Simulation summary

vacancy on the Ga site near the interface of Al2SiO5 and GaN (0001), 0.8 Å into the GaN from interface 1, the Ga face, (0001), of GaN against Al2SiO5, at a site bonded to 3 N + 1 O
functional: HSE06
remark: one site in one model; a metastable level; the defect moves or rebonds away from this site; includes a wider rearrangement of the stack; not converged with the cell's size; this method missed its lab check; includes rebonding
vertical level above valence band of GaN (charge +2 to +1): 3.29 eV
relaxation energy after the vertical transition (charge +2 to +1): 2.06 eV
vertical level above valence band of GaN (charge +1 to +2): -0.10 eV
relaxation energy after the vertical transition (charge +1 to +2): 1.33 eV
mass-weighted displacement ΔQ between the charge states (+2/+1): 17.6 amu^½ Å

near-interface O interstitial at SiO2 on GaN(1-100), 0.5 Å into the amorphous SiO2 from interface 1, bonded to 2 Si at charge 0, bonded to 2 Si at charge -2
functional: HSE06
remark: one site in one model; one charge is only metastable; the defect moves or rebonds away from this site; this method missed its lab check; includes rebonding
vertical level above valence band of GaN (charge -1 to 0): 0.67 eV
relaxation energy after the vertical transition (charge -1 to 0): 2.68 eV
mass-weighted displacement ΔQ between the charge states (0/-1): 3.6 amu^½ Å